{"compound": "C-type Sc2O3", "system": "C_{O}–V_{O} center, in the lowest form on its migration path", "method": "r2SCAN", "remark": "a rival form or path lies close; not checked against measurements", "lowest principal value of the elastic dipole (positive if it expands the crystal) (charge 0) [eV]": -10.0, "middle principal value of the elastic dipole (positive if it expands the crystal) (charge 0) [eV]": 2.0, "highest principal value of the elastic dipole (positive if it expands the crystal) (charge 0) [eV]": 6.8}
{"compound": "C", "space_group": "Fd-3m", "system": "vanadium (V, which isn't a vacancy) on C's site, in its lowest form at each charge", "method": "HSE06", "lowest principal value of the elastic dipole (positive if it expands the crystal) (charge +1, Fermi level at the valence band top) [eV]": 8.7, "middle principal value of the elastic dipole (positive if it expands the crystal) (charge +1, Fermi level at the valence band top) [eV]": 37.2, "highest principal value of the elastic dipole (positive if it expands the crystal) (charge +1, Fermi level at the valence band top) [eV]": 37.2}